At the GFN1-xTB (tight binding) level, Ti$_{5}$C$_{4}$ [I4/m, No. 87] shows a bulk modulus K of 240 GPa.
According to DFT-PBEsol, Be$_{4}$FeGe [F$\bar{4}$3m, No. 216] has a bulk modulus K of 155 GPa.
At the DFT-PBEsol level, Al$_{6}$P$_{3}$AsSb$_{2}$ [P3m1, No. 156] (in the unit cell of Ga$_{6}$P$_{3}$AsSb$_{2}$) shows a bulk modulus K of 74 GPa.
According to SevenNet-l3i5 (machine-learned potential), K$_{3}$SiH$_{7}$ [P4/mbm, No. 127] has a bulk modulus K of 8 GPa.
At the PET-OMAD-S (machine-learned potential) level, cubic Cs2LiSbCl6 [#225] shows a bulk modulus K of 22 GPa.
At the DFT-PBEsol level, Ta2Mo3 [I4/mmm] shows a bulk modulus K of 254 GPa.
According to rVV10, C$_{26}$H$_{16}$Te$_{2}$ [P2/c, No. 13] has a bulk modulus K of 12 GPa.
As measured, Rh (Fm-3m) has a bulk modulus of 266.5 GPa (300 K). At the PET-OMat-S (machine-learned potential) level, rhodium shows a bulk modulus K of 244 GPa.
At the DFT-r2SCAN level, Rb$_{2}$CaMgAs$_{2}$ [P$\bar{4}$m2, No. 115] shows a bulk modulus K of 26 GPa.
At the MACE-MPA-0 (machine-learned potential) level, CdCr$_{2}$Te$_{4}$ [Fd$\bar{3}$m, No. 227] shows a bulk modulus K of 51 GPa.
According to SevenNet-l3i5 (machine-learned potential), CoAgCu6 [P2/m] has a bulk modulus K of 155 GPa.
At the DFT-PBEsol level, AuPbSeF [P4/nmm, No. 129] shows a bulk modulus K of 74 GPa.